DFT results

formula, space group, system, method, remark, electron affinity [eV]
Sn2S3Se, Cm, "sheet, 3 layers", HSE06@PBE, doubtful, 4.90